First-principles data

[r²SCAN] InGaZnO4 (amorphous, low density, 5.24 g/cm³), O atom (bonded to 2 In and 1 Ga; 3.13 Å from the defect) at an O vacancy (charge 0; the missing O was bonded to 1 In, 1 Ga and 1 Zn; nearest metals Ga at 1.4 Å, Zn at 1.8 Å, In at 2.2 Å, Zn at 3.0 Å and In at 3.5 Å) (remark: such values missed their lab check; a learned potential made the glass): quadrupole coupling C_Q of ¹⁷O = 5.70 MHz, field-gradient asymmetry η = 0.31
[HSE06 on r2SCAN geometries] a-Ga-Zn-O (cation ratio Ga:Zn = 5:1), O atom (bonded to 2 Ga and 1 Zn; 2.33 Å from the defect) at interstitial H (charge -1; as a hydroxyl; nearest metals Ga at 2.3 Å, Zn at 2.4 Å, Ga at 2.5 Å, Ga at 2.6 Å and Ga at 2.7 Å) (remark: such values missed their lab check; a learned potential made the glass; metals trap two of the electrons, and in HSE06 such forms are almost never as stable as charge +1; includes a lasting rearrangement of the glass): quadrupole coupling C_Q of ¹⁷O = 6.14 MHz
[HSE06 on r2SCAN geometries] amorphous 2:2:1 indium-gallium-zinc oxide, O atom (bonded to 1 In, 2 Ga and 1 Zn; 3.89 Å from the defect) at interstitial H (charge -1; as a hydroxyl; nearest metals Zn at 2.5 Å, In at 2.7 Å, In at 2.8 Å, Ga at 2.9 Å and Zn at 2.9 Å) (remark: such values missed their lab check; a learned potential made the glass; it may ionize in a larger cell; metals trap two of the electrons, and in HSE06 such forms are almost never as stable as charge +1; includes a lasting rearrangement of the glass): quadrupole coupling C_Q of ¹⁷O = -1.46 MHz
[r²SCAN] amorphous In-Ga-Zn oxide (In:Ga:Zn = 4:2:3), O atom (bonded to 3 In and 1 Ga; 2.77 Å from the defect) at interstitial H (charge -1; as H on metal; nearest metals Zn at 1.6 Å, In at 2.1 Å, In at 2.9 Å, In at 3.0 Å and In at 3.1 Å) (remark: such values missed their lab check; a learned potential made the glass; usually not the lowest form at this charge): quadrupole coupling C_Q of ¹⁷O = 2.00 MHz, field-gradient asymmetry η = 0.65
[LAK on r2SCAN geometries] amorphous 1:3:6 indium-gallium-zinc oxide, O atom (bonded to 1 Ga and 3 Zn at 1.86 to 2.47 Å), defect-free, quenched sample 4 (remark: such values missed their lab check; a learned potential made the glass): quadrupole coupling C_Q of ¹⁷O = 2.63 MHz
[HSE06 on r2SCAN geometries] amorphous 10:1:1 indium-gallium-zinc oxide, O atom (bonded to 3 In and 1 Zn; 3.96 Å from the defect) at an O vacancy holding one H (charge +1; as H on metal; the missing O was bonded to 3 In; nearest metals In at 2.1 Å, In at 2.3 Å, In at 2.4 Å, In at 2.9 Å and Zn at 3.2 Å) (remark: such values missed their lab check; a learned potential made the glass): quadrupole coupling C_Q of ¹⁷O = 2.72 MHz
[LAK on r2SCAN geometries] a-In-Ga-O (cation ratio In:Ga = 1:1), O atom (bonded to 1 In and 2 Ga; to 1 In and 3 Ga without the defect; 2.58 Å from the defect) at an O vacancy holding two H (charge +2; as one H on metal and a hydroxyl; the missing O was bonded to 1 In and 2 Ga; nearest metals Ga at 1.8 Å, Ga at 1.9 Å, In at 2.4 Å, Ga at 3.4 Å and In at 3.8 Å) (remark: such values missed their lab check; a learned potential made the glass): quadrupole coupling C_Q of ¹⁷O = 3.66 MHz
[LAK on r2SCAN geometries] amorphous 3:1:2 indium-gallium-zinc oxide, O atom (bonded to 2 In and 2 Zn; 2.63 Å from the defect) at an O vacancy (charge 0; the missing O was bonded to 2 In, 1 Ga and 1 Zn; nearest metals Ga at 1.5 Å, In at 1.9 Å, Zn at 2.0 Å, In at 2.6 Å and Ga at 3.0 Å) (remark: such values missed their lab check; a learned potential made the glass): quadrupole coupling C_Q of ¹⁷O = 2.77 MHz
[LAK on r2SCAN geometries] a-In-Zn-O (cation ratio In:Zn = 1:1), O atom (bonded to 2 In and 2 Zn at 2.02 to 2.17 Å), defect-free, quenched sample 1 (remark: such values missed their lab check; a learned potential made the glass): quadrupole coupling C_Q of ¹⁷O = -2.46 MHz